| crystal | space group | system | method | remark | formation energy per atom [eV per atom] |
|---|---|---|---|---|---|
| HfVGa | P4/nmm | - | r2SCAN-L | doubtful: it includes the strain energy of another functional's geometry | -0.37 |
| In3Ga3S2Te4 | Cm | nanosheet, number of layers: 1 | PET-MAD-S 1.6+D3(BJ) (machine-learned potential) | - | -0.44 |